DFT results

DFT (LDA) predicts that ordered Mg₀.₅Zn₀.₅O (R3̄m) has an energy relative to the Pmmn phase of 8.56 meV atom⁻¹.
optB88-vdW predicts that tantala (Ta₂O₅) (Pbam) (remark: doubtful: it includes the strain energy of another functional's geometry) has an energy relative to the Pmmn phase of 116.5 meV atom⁻¹.
DFT-PBE predicts that cobalt monosilicide (CoSi) (Pnma) (remark: doubtful: it includes the strain energy of another functional's geometry) has an energy relative to the Pmmn phase of -101.9 meV atom⁻¹.
DFT-PBEsol predicts that HfZrO4 (Cmmm) has an energy relative to the Pmmn phase of 30.27 meV atom⁻¹.
SCAN gives ordered HgS₀.₅Te₀.₅ (P4/mmm) (remark: doubtful: it includes the strain energy of another functional's geometry) an energy relative to the Pmmn phase of 33.07 meV atom⁻¹.
MACE-MPA-0 (machine-learned potential) gives NbTi (Pm3̄m) an energy relative to the Pmmn phase of -24.93 meV atom⁻¹.
MACE-MPA-0 (machine-learned potential) predicts that beta-Ni₃Sb has an energy relative to the Pmmn phase of 43.41 meV atom⁻¹.